First-principles data

PBEsol+D3 gives BaMgBiF(100) (P4/nmm, #129) (slab thickness = 11.6 Å) an ionization energy of 3.0 eV. TASK predicts that CdSn4Te5(110) (I4, #79) (slab thickness = 7.0 Å) has an ionization energy of 4.3 eV. GAM predicts that neutral antisite sulfur on the selenium sublattice (3-fold site) in a sheet of Sb6S4Se2Te3 (30-atom supercell) (remark: doubtful) has an ionization energy of 4.9 eV. r2SCAN+D3(BJ) predicts that RbLiSnCl6(11-20) (P312, #149) (slab thickness = 9.7 Å) has an ionization energy of 6.9 eV. TASK predicts that a sheet of WMoSSe3 (Pmc21) (3 layers) (remark: doubtful) has an ionization energy of 5.5 eV. HSE12s predicts that TiSiC2(100) (P-4m2, #115) (slab thickness = 14.3 Å) has an ionization energy of 4.7 eV. DFT-LDA predicts that the (110) surface of Li2O (P42/mnm) (12.1 Å film) has an ionization energy of 3.4 eV. HSE06 hybrid DFT predicts that BaCaCdSb2(100) (Cmc21, #36) (slab thickness = 9.4 Å) has an ionization energy of 4.0 eV. DFT (PBEsol) gives the (100) surface of Ga4AlSb5 (I-4) (14.5 Å film) an ionization energy of 4.8 eV. HSE06 hybrid DFT gives a film with its surfaces parallel to the (010) planes of Ag3MnF7 (with a thickness of about 11 Å, orientation given in the ordered crystal's own axes) an ionization energy of 7.0 eV. HSEsol predicts that the (010) surface of Ag2SnSe3 (Cmc21) (3.7 Å film) has an ionization energy of 5.8 eV. PBEsol+D3(BJ) gives BaAu2SiSe4(001) (I222, #23) (slab thickness = 12.4 Å) an ionization energy of 5.3 eV.